Simulation summary

crystal  symmetry  measured  method  mean electron mass [electron masses]
RbLiHgBr4  P21/m  -  r²SCAN+rVV10  0.58
K2Tl2CdCl6  C2/m  -  r²SCAN+rVV10  0.58
LaBr2Cl  P21/m  -  r²SCAN+rVV10  39.00
BaNiF6  R-3m  -  r²SCAN+U  3.70
CaRu2O6  P-31m  -  r2SCAN  4.40
CsKMnCl4  P21/m  -  r²SCAN+U+rVV10  0.72
C10H3Cl6NO  P21  -  r²SCAN+rVV10  6.20
PbS  Cmcm  PbS (Fm-3m): electron mass = 0.1 m_e  r²SCAN+rVV10  0.24
BiSnO2F  P21/m  -  r2SCAN  0.68
NaMo2O2(PO4)(P2O7)  P-1  -  r²SCAN+U  27.00
Cs2PtH4  P42/mnm  -  r2SCAN  1.60
KErSnCl6  P312  -  r²SCAN+rVV10  2.70
Hg3VTe2F6  C2/m  -  r²SCAN+U  8.50
TlBeCrTe3  P21/m  -  r²SCAN+rVV10  2.30
K2Al(CO3)(PO4)  P21/m  -  r2SCAN  0.58
Cr2GeVS6  R3  -  r2SCAN  0.93